Q: What does HSE06 hybrid DFT give for Zn2GeS4 (I-42m, no. 121) (temperature: 300)?
A: The lattice thermal conductivity along c at 300 K by the Boltzmann equation in HSE06 is 17.05 W/(m K).

Task: estimate the r2SCAN+U result for Cu2Mg3(AsO4)4 (P1, no. 1).
Answer: bulk modulus 52 GPa

Task: estimate the Boltzmann equation in r2SCAN+U result for LiMn2P3O10 (P21/m, no. 11).
Answer: share of the lattice thermal conductivity that is tunnelling between modes at 300 K by the Boltzmann equation in r2SCAN+U 16.02 % and mean width of the phonons, as a share of their frequency, at 300 K by the Boltzmann equation in r2SCAN+U 2.97 %

Task: estimate the HSE06 hybrid DFT result for chalcopyrite ZnSiAs2.
Answer: lattice thermal conductivity along a at 300 K by the Boltzmann equation in HSE06 21.26 W/(m K), lattice thermal conductivity along b at 300 K by the Boltzmann equation in HSE06 21.26 W/(m K), lattice thermal conductivity along c at 300 K by the Boltzmann equation in HSE06 20.75 W/(m K), free path beyond which half of the heat is carried at 300 K by the Boltzmann equation in HSE06 266.4 nm, mean lattice thermal conductivity with one isotope of each element at 300 K by the Boltzmann equation in HSE06 21.89 W/(m K) and share of the heat-carrying phonons' scattering that is by four-phonon collisions at 300 K by the Boltzmann equation in HSE06 9.1 %
Measurements on it find a thermal conductivity of 14 W/(m K) (298 K).

Q: What does r2SCAN+U give for SrV2(P2O7)2 (P-1, no. 2)?
A: The density is 3.44 g/cm³ and the energy above competing phases is -20 meV/atom.

Q: What does r2SCAN meta-GGA give for SrZnMoF7 (P21/c, no. 14) (remark: the magnetic order is undecided)?
A: The largest atomic moment is 1.68 μB, the magnetisation is 0.00 T and the lead of parallel spins over the best other order is -1 meV per magnetic atom.

Q: What does r2SCAN meta-GGA give for Sr3Zn4 (Immm, no. 71)?
A: The shear modulus is 10 GPa and the Young's modulus is 27 GPa.

Task: estimate the r2SCAN+rVV10 result for InGaS3 (P61, no. 169).
Answer: formation energy -0.80 eV/atom

Q: What does r2SCAN meta-GGA give for TiVS3 (P21/m, no. 11)?
A: The shear modulus is 47 GPa and the Young's modulus is 115 GPa.

Q: What does r2SCAN, harmonic give for Hf3Si2 (P4/mbm, no. 127)?
A: The top of the phonon spectrum by r2SCAN is 418 cm⁻¹, the lowest phonon among the waves that double the cell (negative if imaginary) by r2SCAN is 68 cm⁻¹ and the ratio of the lowest phonon gap's upper edge to its lower by r2SCAN (1 if there is no gap) is 1.905.

Q: What does Meep, on r2SCAN give for Pr2PdSi3 (P6/mmm, no. 191)?
A: The wire-grid extinction ratio at 248 nm is 27.9 dB and the wire-grid transmittance at 248 nm is 45 %.

Q: What does r2SCAN meta-GGA give for bct Fe3B?
A: The shear modulus is 95 GPa and the Young's modulus is 245 GPa.
Experiment gives Fe3B (amorphous) a Young's modulus of 175.5 GPa (293 K).